Simulation summary

crystal	system	theory	remark	length of the shortest nitrogen–silicon bond [Å]	largest bond length d(N–Si) [Å]	surface–adsorbate N–Si bond length [Å]
pristine β-Si₃N₄(0001)	surface N atom (bonded to 2 Si, and to Si of the adsorbate; 0.3 Å below the adsorbate-free surface's top heavy atom) beside reacted SiH3(NMe2) (split into C2H8NSi (on N and Si) and H (on Si)), adsorbed at a surface density of 0.67 × 10¹⁴ per cm²	r2SCAN+rVV10	the surface is metastable, as it has a lower form; other products may be lower	1.74	1.75	1.70